Simulation summary

Compound, System, Method, Remark, Infrared intensity per cell for polarization perpendicular to the surface [km/mol]
α-cristobalite SiO2(101) surface with 4.9 single silanol groups per nm², "band of the Hf-N stretch of N bonded to two C and Hf (mixed with the skeletal bend at N bonded to two C and Hf; symmetric N-C stretch of CH3 bonded to N; one mode per cell) at the reacting site before the step O-Hf(C5H5)(NMe2)(OH)* + H2O → O-Hf(C5H5)(OH)2* + HNMe2 (earlier: HfCp(NMe2)3 binds at O-H and loses NMe2 as HNMe2, then H2O replaces the grafted group's NMe2 with OH, releasing HNMe2), 1.6 nm² cell", rev-vdW-DF2, not checked against measurements, 3.1